Computed values

- tetragonal Pd2AuIn in P4/mmm, no. 123, H_i (q = 0) center, 32-atom cell: r2SCAN-L density of states within about 0.4 eV of the Fermi energy 0.213 states/eV per atom
- hexagonal Ba4Mg2RhCu in P-6m2, no. 187, V_Mg (q = 0) center (next to 3 Rh), 32-atom cell: r2SCAN+rVV10 density of states within about 0.4 eV of the Fermi energy 0.776 states/eV per atom
- rhombohedral Au2CuSn in R3m, no. 160: r2SCAN density of states within about 0.4 eV of the Fermi energy 0.330 states/eV per atom
- tetragonal YCo2Si2 in I4/mmm, no. 139, Co_Si (q = 0) center, 25-atom cell: r2SCAN density of states within about 0.4 eV of the Fermi energy 0.574 states/eV per atom